Calculated properties

When hexagonal close-packed rhenium ((0001)-plane biaxial strain: -2.4%) is calculated with DFT (PBE), the density of states within about 0.2 eV of the Fermi energy is 0.750 states/eV per atom, the Fermi-surface average of v_F is 5.695 10⁵ m/s, the energy difference ΔE with respect to the unstrained lattice is 43.00 meV atom⁻¹ and the ⟨σ_∥⟩ (tension positive) is -20.28 GPa. When cubic Ti3InGe [No. 221] is calculated with vdW-DF2, the density of states within about 0.2 eV of the Fermi energy is 1.201 states/eV per atom. We ran r2SCAN meta-GGA on hexagonal vanadium diboride (strained +4.5% in shear between [0001] and [11-20]) and found that its density of states within about 0.2 eV of the Fermi energy is 0.380 states/eV per atom, its Fermi-surface average of v_F is 5.103 10⁵ m/s, its isotropically averaged Drude plasma energy is 6.161 eV, its orientation-averaged ρλ product is 7.251 10⁻¹⁶ Ω m², its energy difference ΔE with respect to the unstrained lattice is 11.49 meV atom⁻¹ and its shear stress component is 10.61 GPa. We ran PW91+SOC on hexagonal Ti2CS [No. 194] and found that its density of states within about 0.2 eV of the Fermi energy is 0.252 states/eV per atom. When rhombohedral PtSnO2 [No. 166] is calculated with DFT (PBEsol), the density of states within about 0.2 eV of the Fermi energy is 0.409 states/eV per atom and the Fermi-surface average of v_F is 4.708 10⁵ m/s. When tetragonal ScAg4 [No. 87] is calculated with r2SCAN meta-GGA, the density of states within about 0.2 eV of the Fermi energy is 0.333 states/eV per atom. We ran r2SCAN meta-GGA on Rb [Im-3m] (+0.8% biaxial strain in the (111) plane) and found that its density of states within about 0.2 eV of the Fermi energy is 0.826 states/eV per atom, its Fermi-surface average of v_F is 8.203 10⁵ m/s, its isotropically averaged Drude plasma energy is 3.801 eV, its intraband plasma energy for polarisation parallel to the basal plane is 3.804 eV, its bare c-axis plasma frequency ω_p,c is 3.796 eV and its orientation-averaged ρλ product is 26.73 10⁻¹⁶ Ω m². As measured, unstrained Rb (Im-3m) has a plasma energy of 3.65 eV (from optical plasma edge, core polarisation neglected). We ran WC on tetragonal W2Si3 [No. 139] and found that its density of states within about 0.2 eV of the Fermi energy is 0.570 states/eV per atom. When TiAl3-type TaGa3 ((001)-plane biaxial strain: +2.4%) is calculated with DFT (PBEsol), the density of states within about 0.2 eV of the Fermi energy is 0.236 states/eV per atom, the Fermi-surface average of v_F is 3.655 10⁵ m/s, the isotropically averaged Drude plasma energy is 2.775 eV, the intraband plasma energy for polarisation parallel to the basal plane is 2.892 eV, the bare c-axis plasma frequency ω_p,c is 2.527 eV and the orientation-averaged ρλ product is 32.71 10⁻¹⁶ Ω m². We ran LAK on tetragonal ditantalum silicide [No. 140] and found that its density of states within about 0.2 eV of the Fermi energy is 0.466 states/eV per atom. We ran DFT (PBE) on rutile ruthenium dioxide (+2.25% [110] uniaxial strain, lateral dimensions fixed) and found that its density of states within about 0.2 eV of the Fermi energy is 0.590 states/eV per atom, its energy difference ΔE with respect to the unstrained lattice is 7.804 meV atom⁻¹ and its applied uniaxial stress (σ > 0 for tension) is 9.938 GPa. When half-Heusler NbCoSb is calculated with revTPSS, the density of states within about 0.2 eV of the Fermi energy is 1.434 states/eV per atom and the Fermi-surface average of v_F is 2.202 10⁵ m/s. When V2C [P-3m1] (on the lattice of Ta2C) is calculated with revPBE, the density of states within about 0.2 eV of the Fermi energy is 0.971 states/eV per atom and the Fermi-surface average of v_F is 1.724 10⁵ m/s. We ran r2SCAN meta-GGA on NaTl-type lithium aluminide (uniaxial strain ∥ [110]: +2%) and found that its density of states within about 0.2 eV of the Fermi energy is 0.130 states/eV per atom, its energy difference ΔE with respect to the unstrained lattice is 1.628 meV atom⁻¹ and its applied uniaxial stress (σ > 0 for tension) is 1.696 GPa. We ran PW91 on hexagonal CdCuP [No. 194] and found that its density of states within about 0.2 eV of the Fermi energy is 0.281 states/eV per atom. When ZrWGe2 [P-6m2] is calculated with DFT (PBE), the density of states within about 0.2 eV of the Fermi energy is 0.888 states/eV per atom and the Fermi-surface average of v_F is 3.719 10⁵ m/s. We ran r2SCAN meta-GGA on Cu3AsS4 [I-42m] (on the lattice of Cu3SbS4) and found that its density of states within about 0.2 eV of the Fermi energy is 0.124 states/eV per atom. When gray antimony (Sb) ((0001)-plane biaxial strain: -2%) is calculated with DFT (PBE) (remark: doubtful: the k-mesh, or the interpolation on it, may be too coarse), the density of states within about 0.2 eV of the Fermi energy is 0.144 states/eV per atom. We ran r2SCAN+D3(BJ) on trigonal Hf3CN2 [No. 164] and found that its density of states within about 0.2 eV of the Fermi energy is 0.248 states/eV per atom. We ran RPBE on trigonal WSiC2 [No. 156] and found that its density of states within about 0.2 eV of the Fermi energy is 0.263 states/eV per atom and its Fermi-surface average of v_F is 4.660 10⁵ m/s. We ran DFT (PBE) on trigonal ZrNb2C3 [No. 164] (lattice fixed to that of TaNb2C3) and found that its density of states within about 0.2 eV of the Fermi energy is 0.307 states/eV per atom. When nickeline (NiAs) [P63/mmc] (+2% biaxial strain in the (11-20) plane, other dimensions held) is calculated with DFT-LDA, the density of states within about 0.2 eV of the Fermi energy is 0.584 states/eV per atom, the Fermi-surface average of v_F is 5.549 10⁵ m/s, the energy difference ΔE with respect to the unstrained lattice is 12.30 meV atom⁻¹ and the ⟨σ_∥⟩ (tension positive) is 6.830 GPa. When rock-salt niobium carbide (+1.6% (001) biaxial strain, out-of-plane dimension fixed) is calculated with PBE+SOC, the density of states within about 0.2 eV of the Fermi energy is 0.374 states/eV per atom and the Fermi-surface average of v_F is 7.891 10⁵ m/s. When inverse perovskite Lu3InN is calculated with DFT (PBEsol), the density of states within about 0.2 eV of the Fermi energy is 0.368 states/eV per atom, the G_VRH is 78.44 GPa, the polycrystalline Young's modulus (Hill) is 188.0 GPa, the elastic constant C11 is 218.1 GPa, the elastic constant C12 is 46.76 GPa and the elastic constant C44 is 73.95 GPa.